Calculated properties

| crystal | system | theory | remark | result |
|---|---|---|---|---|
| O-site N dopant in a-InGaZnO4 (270 K/ps quench) | at an O site originally bonded to Zn at 1.93 Å, In at 2.06 Å, In at 2.13 Å | HISS | a learned potential made the glass; not checked against measurements, and a related check on crystals missed; one site in one model; includes a lasting rearrangement of the glass | (-/+) thermodynamic transition level below the conduction band edge 0.76 eV; (-/+) thermodynamic transition level above the valence band edge 2.61 eV |
| interstitial H in amorphous In-Ga oxide (In:Ga = 1:1) | 180-atom sample no. 5 | HSE | a learned potential made the glass; not checked against measurements; the RPA puts such levels lower in energy | (+1/-1) transition level below the conduction band minimum (most stable site for each charge state, hydride only for charge -1) -0.99 eV; +1/-1 transition level depth below the conduction band edge, from the global-minimum site of each charge state -0.66 eV |
| interstitial O in amorphous In-Ga oxide (In:Ga = 3:1) | at a site where it rests at charge 0 as a peroxide ion, with O bonded to In at 2.23 Å, In at 2.24 Å, and O bonded to In at 2.07 Å, In at 2.17 Å | r²SCAN | a learned potential made the glass; not checked against measurements, and a related check on crystals missed; the RPA puts such levels lower in energy; one site in one model | (2-/0) thermodynamic transition level below the conduction band edge 0.43 eV |